DFT results

| Crystal | Space group | Case | Method | Result |
|---|---|---|---|---|
| PbGeTe2 | R3m | (10-17) surface plane | r2SCAN+rVV10 | surface energy σ 0.37 J/m² |
| BiCu2O4 | I-4 | - | r2SCAN+U | E_f -0.95 eV/atom |